r2SCAN predicts that an ordered alloy formed by replacing 1 out of every 16 W atoms with Nb in tungsten in Im-3m (neutral W15Nb cell of symmetry Pm-3m, in tension along [100], other stresses relaxed) has a bond length d of the most stretched W–W pair at a tensile strain of 12.5% of 3.616 Å, a bond length d of the most stretched W–W pair at a tensile strain of 15% of 3.720 Å, a bond length d of the most stretched W–W pair at a tensile strain of 17.5% of 3.836 Å, a bond length d of the most stretched W–W pair at a tensile strain of 18.8% of 3.899 Å and a bond length d of the most stretched W–W pair at a tensile strain of 20% of 3.964 Å.